First-principles data

With harmonic transition-state theory on rev-vdW-DF2, we obtain for N$_{2}$H$_{4}$(ads) → NH$_{2}$NH(ads) + H(ads) on Mo(110) at an O precoverage of 8.0 nm⁻² (surface cell area 1.12 nm²) (remark: this method missed its lab check on clean surfaces' barriers; the barrier may be too high, as the path starts above the reactants' lowest state; any barrier to entering the layer is left out) a log10 of the reaction probability per collision from the gas (300 °C, if the layer doesn't block it) of 0.0.